Simulation summary

* 4H-SiC with aluminum and nitrogen doping concentrations of 10^20.5 and 10^19 cm^-3, respectively, grown at 2200 °C and anion share 0.7: VASP (PBEsol with hybrid band edges) log10 of the p-type carrier density in 1/cm³ 17.83, supersaturation of the dopant 0.140 eV